Simulation summary

formula; space group; case; theory; result
hexagonal AlBe2CN; #194; -; the study of doping limits (r²SCAN, against HSE06's band edges); "p-type doping limit above the VBM 0.40 eV; EC − EF at the n-type doping limit 1.41 eV"
tetragonal In5RhNd (001) surface; #123; -; RPBE; "Ead of H using RPBE 0.04 eV; adsorption energy of CH3 calculated with the RPBE functional 0.97 eV; RPBE adsorption energy of H relative to that of CH3 -0.93 eV"
TiN: the TiN(001) surface with 1 N, 1 O and 2 H added, structure cc9ded; -; -; PBEsol; energy difference ΔE with respect to the starting configuration -0.43 eV
trigonal Al2Rb2As2O7; #164; -; DFT-r2SCAN; "density ρ 3.61 g/cm³; energy of cohesion 4.96 eV per atom"
cubic AgS; #225; -; DFT-r2SCAN; ΔHf -0.01 eV per atom
tetragonal AcBi2O4I; #123; -; r²SCAN+D4; formation energy with respect to competing phases -53 meV/atom
monoclinic LuLi3I6; #5; -; r²SCAN+rVV10; "density ρ 4.92 g/cm³; formation energy with respect to competing phases 2 meV/atom; energy of cohesion 3.25 eV per atom"
tetragonal Ta9O25As; #82; neutral O-site vacancy, O-rich limit; DFT-r2SCAN; formation enthalpy 2.47 eV
hexagonal ZnCaOS; #186; -; r²SCAN+U, scaled to measurement; Eem(Mn²⁺) from r²SCAN+U 2.07 eV
Al-doped 4H-SiC (10^17.2 cm⁻³) grown at 1200 °C with an anion share of 1; -; -; HSE06 defect energies in mass action; "log10 p (cm^-3) 16.52; dopant supersaturation -0.779 eV"
tetragonal AlKGe; #129; -; DFT-r2SCAN; ΔHf -0.28 eV per atom
solid solution of 10 mol% MoSe2 in MoTe2, Nb-doped at a level of 10^20.2 cm⁻³, grown under hydrogen (10^−0.5 bar, 800 °C, anion share 0.6) and thermally annealed at 650 °C; -; -; HSE06 defect energies with mass action; "log10 p (cm^-3) 19.66; log₁₀(solubility/cm⁻³) 21.06; dopant supersaturation -0.420 eV"